Computed values

formula & space group & case & method & remark & result & measured \\
\hline
InGaAl2Sb2As2 & Cm & +2.4% uniaxial strain along [010] & GGA-PBEsol & - & theoretical E_gap 0.27 eV & - \\
Zr4Cu & I4/mmm & - & HSE & without LO-TO splitting & maximum zone-center phonon frequency (no LO-TO splitting) 195 1/cm & - \\
rock salt ZnO & Fm-3m & uniaxial strain ε = -1% along [001] & r²SCAN50 & - & theoretical E_gap 6.63 eV & unstrained ZnO (phase not stated): band gap = 3.4 eV (bulk, experimental value) \\
Li2MgZnH6 & R3 & - & evGW0@r²SCAN & - & theoretical direct band gap 4.919 eV & - \\
Ru2CuPtO8 & Immm & - & GGA-PBEsol & without LO-TO splitting & maximum zone-center phonon frequency (no LO-TO splitting) 729 1/cm & - \\
NaRhS2 & P-3m1 & +2% strain along the [11-20] axis, no transverse cell relaxation & r²SCAN & - & εs 12.2 & - \\
In2AlN3 & P3m1 & -3% biaxial strain in the (0001) plane, other dimensions held & GGA-PBEsol & - & theoretical direct band gap 0.337 eV & - \\
Mg4ZnTe5 & R3m & - & HSE & - & theoretical E_gap 2.51 eV & - \\
Zr2PdAu & Fm-3m & - & GGA-PBEsol & - & theoretical E_gap 0.00 eV & - \\
AuRh & P-6m2 & - & HSE & without LO-TO splitting & maximum zone-center phonon frequency (no LO-TO splitting) 172 1/cm & - \\
CuMn2InS4 & I-42m & - & B3LYP & - & S-wave velocity of the polycrystalline material 2.476 km/s; elastic-constant Debye temperature TD 291.5 K & - \\
Cs2Sn2PSb & P3m1 & - & MACE-MPA-0 (machine-learned potential) & - & Voigt–Reuss–Hill shear modulus 9.62 GPa; Hill-averaged Young's modulus 24.86 GPa; elastic stiffness constant C11 31.68 GPa; elastic stiffness constant C12 12.22 GPa; elastic stiffness constant C13 12.92 GPa; elastic stiffness constant C33 41.06 GPa & - \\
Ti2IrPtGe2 & P-4m2 & - & GGA-PBEsol & - & mean density of states in a window of roughly ±0.4 eV centred on EF 0.898 states/eV per atom; ΔE_mix vs. F-43m TiPtGe and F-43m TiIrGe -0.786 meV/atom & - \\
RbBeCl3 & Cmc21 & - & r²SCAN+D4 & - & average ε∞ 2.498; direction-averaged n(0) 1.581 & - \\
PbHg3ZnTe5 & R3m & cell parameters taken from CdHg3ZnTe5 & r²SCAN & without LO-TO splitting & maximum zone-center phonon frequency (no LO-TO splitting) 188 1/cm & - \\
Cr7Ge & Pm-3 & -0.5% biaxial strain in the (001) plane & GGA-PBEsol & - & cell volume per atom 11.4 Å³/atom & - \\